Simulation summary

DFT-r2SCAN run on YCu2Ga3 (P6/mmm) finished: ρ_0λ along c = 16.18 10⁻¹⁶ Ω m²
DFT-PBEsol run on ZrTi (P-6m2), 1 + 1 superlattice finished: ρ_0λ along c = 14.09 10⁻¹⁶ Ω m²
DFT-PBEsol run on BaIrTe (P-6m2) finished: ρ_0λ along c = 57.64 10⁻¹⁶ Ω m²
DFT-PBEsol run on Y3Ru2Pt (No. 123) finished: ρ_0λ along c = 13.12 10⁻¹⁶ Ω m², Poisson's ratio (Hill) = 0.321, longitudinal sound velocity v_l (polycrystalline) = 4.542 km/s, transverse acoustic velocity v_T in polycrystalline form = 2.334 km/s, Debye temperature from elastic wave velocities = 289.7 K
DFT-PBEsol run on Ca3AgGa2 (No. 123) finished: ρ_0λ along c = 17.59 10⁻¹⁶ Ω m²
DFT-r2SCAN run on Ir2ZnAl (No. 123) finished: ρ_0λ along c = 12.68 10⁻¹⁶ Ω m²
DFT-PBEsol run on Ru2Cu (R32), on the lattice of Ru2Pt finished: ρ_0λ along c = 9.918 10⁻¹⁶ Ω m²
DFT-r2SCAN run on SrPd2Si2 (No. 139) finished: ρ_0λ along c = 11.84 10⁻¹⁶ Ω m²
DFT-r2SCAN run on CoNi2InSb (No. 156) finished: ρ_0λ along c = 26.02 10⁻¹⁶ Ω m²
DFT-r2SCAN run on Ti3MoCu2 (No. 123) finished: ρ_0λ along c = 13.83 10⁻¹⁶ Ω m²
DFT-r2SCAN run on SrLa (P-3m1), on the lattice of CaLa finished: ρ_0λ along c = 30.38 10⁻¹⁶ Ω m²
DFT-PBEsol run on LaMg2Zn2 (No. 139) finished: ρ_0λ along c = 15.53 10⁻¹⁶ Ω m²